First-principles data

compound & symmetry & system & functional & remark & result \\
\hline
Ta$_{3}$B$_{2}$ & P4/mbm, no. 127 & - & DFT (LDA) & - & DOS near E$_{F}$ (about ±0.2 eV) 0.275 states/eV per atom \\
Au$_{4}$Cr & I4/m, no. 87 & (110) facet, t$_{film}$ = 13.9 Å & RPBE & - & DOS near E$_{F}$ (about ±0.2 eV) 0.391 states/eV per atom; spin polarization near E$_{F}$ 27.93 %; largest single-site spin moment (m$_{max}$) 3.852 Bohr magnetons \\
NiAgCu2 & P21/m & (010) surface, 7.9 Å film & DFT-PBE & doubtful & DOS near E$_{F}$ (about ±0.2 eV) 0.528 states/eV per atom \\
NbTi$_{2}$ZrN$_{4}$ & R3m, no. 160 & (11$\bar{2}$0) facet, t$_{film}$ = 4.6 Å & DFT-PBEsol & - & DOS near E$_{F}$ (about ±0.2 eV) 0.595 states/eV per atom \\